(100)-oriented Si slab with a 2×1 reconstruction and every dimer atom singly terminated by F, one impact of a neutral 15 eV Ar atom, incident along the normal, aimed at a point 0.1 Å from the highest Si atom, on a line that passes 0.59 Å from F 1.5 Å above the top and 0.10 Å from Si at the top, slab at 0 K, depths below the host's highest atom, negative above it
functional: r²SCAN molecular dynamics
remark: one trajectory, not a mean
projectile depth d(t = 1.3 fs): -4.71 Å
projectile depth d(t = 8.9 fs): -4.06 Å
projectile depth d(t = 16.7 fs): -3.41 Å
projectile depth d(t = 23.7 fs): -2.91 Å
projectile depth d(t = 25.8 fs): -2.79 Å
projectile depth d(t = 40.1 fs): -2.25 Å

bare Pt(111), one impact of a neutral 14.3 eV Xe atom, incident at 45° from the normal, on a line that passes 1.40 Å from Pt at the top and 1.12 Å from Pt at the top, slab at 0 K, depths below the host's highest atom, negative above it
functional: r²SCAN molecular dynamics
remark: one trajectory, not a mean
projectile depth d(t = 89.9 fs): -1.62 Å
projectile depth d(t = 93.6 fs): -1.57 Å
projectile depth d(t = 130.5 fs): -1.72 Å
projectile depth d(t = 171.8 fs): -2.55 Å
projectile depth d(t = 232.2 fs): -3.90 Å
projectile depth d(t = 272.6 fs): -4.80 Å

graphite cut parallel to the (0001) plane, one impact of a neutral 30 eV Ar atom, normally incident on a substrate at 0 K, aimed 0.1 Å off the center of the widest hollow among the outermost atoms, along a line 1.32 and 1.36 Å from two top-layer carbon atoms, depths from the outermost substrate atom, negative on the vacuum side
functional: r²SCAN molecular dynamics
remark: one trajectory, not a mean
projectile depth d(t = 1.1 fs): -3.17 Å
projectile depth d(t = 6.5 fs): -2.52 Å
projectile depth d(t = 12 fs): -1.87 Å
projectile depth d(t = 18.4 fs): -1.24 Å
projectile depth d(t = 20 fs): -1.12 Å
projectile depth d(t = 43.9 fs): -1.00 Å

rearranged form of amorphous SiO2 with F, one impact of a neutral 5 eV F atom, incident along the normal, aimed at a point 0.1 Å from the highest Si atom, on a line that passes 0.89 Å from F 0.8 Å above the top and 0.10 Å from Si 0.4 Å below the top, slab at 0 K, depths below the host's highest atom, negative above it
functional: r²SCAN molecular dynamics
remark: one trajectory, not a mean; a learned potential made the glass
projectile depth d(t = 71.3 fs): -0.82 Å
projectile depth d(t = 106.9 fs): -0.77 Å
projectile depth d(t = 145.9 fs): -1.06 Å
projectile depth d(t = 184.9 fs): -1.16 Å
projectile depth d(t = 223.9 fs): -1.41 Å

uncovered W(100) substrate, one impact of a neutral 25 eV He atom, incident at 90° to the surface plane, undeflected path 1.18 and 1.37 Å from W atoms at the top and 1.5 Å below it, respectively, target temperature 0 K, depth increasing inward from the highest host atom
functional: r²SCAN molecular dynamics
remark: one trajectory, not a mean
projectile depth d(t = 53.3 fs): -3.73 Å

monolayer of MoS2, one impact of a neutral 25 eV Ar atom, incident along the normal, on a line that passes 0.98 Å from S at the top and 1.12 Å from Mo 1.6 Å below the top, slab at 0 K, depths below the host's highest atom, negative above it
functional: r²SCAN molecular dynamics
remark: one trajectory, not a mean
projectile depth d(t = 1.2 fs): -3.57 Å
projectile depth d(t = 7.1 fs): -2.92 Å
projectile depth d(t = 13.1 fs): -2.27 Å
projectile depth d(t = 19.3 fs): -1.63 Å
projectile depth d(t = 26.6 fs): -1.00 Å
projectile depth d(t = 39.6 fs): -0.40 Å

fluorinated (-111)-oriented surface of monoclinic-phase HfO2 with fluorine at 18.3 atoms per square nanometre, one impact of a neutral 35 eV Ar atom, incident along the normal, aimed at a point 0.1 Å from the middle of the widest gap between the top atoms, on a line that passes 1.73 Å from F 1.0 Å above the top and 1.85 Å from F 0.3 Å above the top, slab at 0 K, depths below the host's highest atom, negative above it
functional: r²SCAN molecular dynamics
remark: one trajectory, not a mean
projectile depth d(t = 1 fs): -3.90 Å
projectile depth d(t = 6 fs): -3.25 Å
projectile depth d(t = 11 fs): -2.60 Å
projectile depth d(t = 16.1 fs): -1.95 Å
projectile depth d(t = 21.5 fs): -1.31 Å
projectile depth d(t = 26.7 fs): -0.92 Å